Simulation summary

| formula | symmetry | system | theory | result |
|---|---|---|---|---|
| CaPbTi2O6 | P4/mmm | - | PBE | volume per atom 12.1 Å³ per atom |
| ordered Sn0.5Ge0.25Si0.25O2 | Cmmm | uniaxial strain ε = -1.2% along [001] | PBEsol | energy relative to the unstrained structure 1.652 meV/atom; uniaxial stress σ (positive in tension) -4.203 GPa |